Calculated properties

intermetallic Ag2Au4Sn in Cmmm by r²SCAN -> imaginary part of the dielectric constant due to interband transitions at 0.5 eV 79, imaginary part of the dielectric constant due to interband transitions at 0.75 eV 58, imaginary part of the dielectric constant due to interband transitions at 1 eV 42, imaginary part of the dielectric constant due to interband transitions at 1.25 eV 29, imaginary part of the dielectric constant due to interband transitions at 1.5 eV 20, imaginary part of the dielectric constant due to interband transitions at 2 eV 11
erbium vanadium boride (ErVB4) in Pbam by r²SCAN -> imaginary part of the dielectric constant due to interband transitions at 0.5 eV 38, imaginary part of the dielectric constant due to interband transitions at 0.75 eV 29, imaginary part of the dielectric constant due to interband transitions at 1 eV 28, imaginary part of the dielectric constant due to interband transitions at 1.25 eV 24, imaginary part of the dielectric constant due to interband transitions at 1.5 eV 20, imaginary part of the dielectric constant due to interband transitions at 2 eV 17
bismuth indium telluride (Bi3InTe4) in I4/mmm by r²SCAN+rVV10 -> imaginary part of the dielectric constant due to interband transitions at 3 eV 8.2, imaginary part of the dielectric constant due to interband transitions at 5 eV 2.1
intermetallic Sc4RuPd3 in P4/mmm by r²SCAN -> imaginary part of the dielectric constant due to interband transitions at 0.5 eV 57, imaginary part of the dielectric constant due to interband transitions at 0.75 eV 39, imaginary part of the dielectric constant due to interband transitions at 1 eV 22, imaginary part of the dielectric constant due to interband transitions at 1.25 eV 16, imaginary part of the dielectric constant due to interband transitions at 1.5 eV 12, imaginary part of the dielectric constant due to interband transitions at 2 eV 9.6
intermetallic Zr5Zn3 in Cmmm by r²SCAN -> imaginary part of the dielectric constant due to interband transitions at 3 eV 14, imaginary part of the dielectric constant due to interband transitions at 5 eV 6.8
CeRhGe in Pnma by r²SCAN -> imaginary part of the dielectric constant due to interband transitions at 3 eV 16, imaginary part of the dielectric constant due to interband transitions at 5 eV 9.1
intermetallic Mg5Tl2 in Ibam by r²SCAN -> imaginary part of the dielectric constant due to interband transitions at 3 eV 9.8, imaginary part of the dielectric constant due to interband transitions at 5 eV 1.7
intermetallic Hf3Nb2Ga3 in P63/mcm by r²SCAN -> imaginary part of the dielectric constant due to interband transitions at 0.5 eV 40, imaginary part of the dielectric constant due to interband transitions at 0.75 eV 29, imaginary part of the dielectric constant due to interband transitions at 1 eV 31, imaginary part of the dielectric constant due to interband transitions at 1.25 eV 31, imaginary part of the dielectric constant due to interband transitions at 1.5 eV 29, imaginary part of the dielectric constant due to interband transitions at 2 eV 25
holmium selenide (HoSe2) in P4/nmm by r²SCAN -> imaginary part of the dielectric constant due to interband transitions at 0.5 eV 2.3, imaginary part of the dielectric constant due to interband transitions at 0.75 eV 0.76, imaginary part of the dielectric constant due to interband transitions at 1 eV 0.49, imaginary part of the dielectric constant due to interband transitions at 1.25 eV 0.66, imaginary part of the dielectric constant due to interband transitions at 1.5 eV 0.86, imaginary part of the dielectric constant due to interband transitions at 2 eV 1.5
magnesium cobalt phosphide (MgCo4P2) in P42/mnm by r²SCAN -> imaginary part of the dielectric constant due to interband transitions at 0.5 eV 61, imaginary part of the dielectric constant due to interband transitions at 0.75 eV 51, imaginary part of the dielectric constant due to interband transitions at 1 eV 40, imaginary part of the dielectric constant due to interband transitions at 1.25 eV 38, imaginary part of the dielectric constant due to interband transitions at 1.5 eV 35, imaginary part of the dielectric constant due to interband transitions at 2 eV 21
yttrium scandium antimonide (YScSb) in I4/mmm by r²SCAN+rVV10 -> imaginary part of the dielectric constant due to interband transitions at 3 eV 13, imaginary part of the dielectric constant due to interband transitions at 5 eV 9.6
intermetallic Sc4Rh2Au in R-3m by r²SCAN -> imaginary part of the dielectric constant due to interband transitions at 0.5 eV 41, imaginary part of the dielectric constant due to interband transitions at 0.75 eV 33, imaginary part of the dielectric constant due to interband transitions at 1 eV 36, imaginary part of the dielectric constant due to interband transitions at 1.25 eV 27, imaginary part of the dielectric constant due to interband transitions at 1.5 eV 22, imaginary part of the dielectric constant due to interband transitions at 2 eV 15